Calculated properties

formula	space group	case	functional	result
Ga37As34	P3	(11-20) surface	r2SCAN+rVV10	surface energy 1.05 J/m²
tetragonal ordered Cs<sub>0.25</sub>K<sub>0.25</sub>Na<sub>0.5</sub>Li<sub>3</sub>SiO<sub>4</sub>	I4/m, #87	-	DD-r2SCANH with spin-orbit coupling	calculated band gap 9.06 eV
orthorhombic Al13 Zn7 Zr6	Cmmm, #65	-	DFT-r2SCAN	shear modulus 74 GPa; Young's modulus 181 GPa
alpha-Na<sub>2</sub>Si<sub>2</sub>O<sub>5</sub>	-	-	DFT-r2SCAN	flatness of the equilibrium shape 2.54; share of the equilibrium shape on its main form of face 58 %; mean surface energy of the equilibrium shape 0.76 J/m²; formation energy of a 5 nm particle -2.623 eV per atom